Pb on Zr's site in monoclinic ZrO2 (space group P21/c) (in its lowest form at each charge) was studied in HSEsol (remark: not checked against measurements), where its relaxation volume ΔV_rel of the 0 charge state equals 3.5 Å3, its biaxial strain coefficient of the formation energy, (001) plane, tensile strain positive, charge state q = 0 equals -49 meV/% and its ∂E_form/∂ε for [100] uniaxial loading with free lateral relaxation, tensile strain positive, charge 0 equals -12 meV/%.

The point defect Va_O in θ-aluminium oxide (space group C2/m) (most stable configuration of each charge state) was studied in HSE06 hybrid DFT (remark: not checked against measurements), where its relaxation volume ΔV_rel of the 0 charge state equals -1.8 Å3, its biaxial strain coefficient of the formation energy, (001) plane, tensile strain positive, charge state q = 0 equals 55 meV/% and its ∂E_form/∂ε for [100] uniaxial loading with free lateral relaxation, tensile strain positive, charge 0 equals -16 meV/%.

The point defect N_i in wurtzite zinc monoxide (at the lowest point of the migration energy curve) was studied in r2SCAN meta-GGA (remark: a rival form or path lies close; not checked against measurements), where its relaxation volume for q = +1, EF at the VBM equals 14.7 Å3 and its relaxation volume at charge +1, Fermi level at the bottom of the conduction band equals 16.3 Å3.

C_O–Al_In in bixbyite indium sesquioxide (space group Ia-3) (most stable configuration of each charge state) was studied in HSE06 hybrid DFT (remark: an unsure charge correction; not checked against measurements), where its relaxation volume for q = +4, EF at the VBM equals 15.3 Å3 and its relaxation volume at charge +4, Fermi level at the bottom of the conduction band equals 39.1 Å3.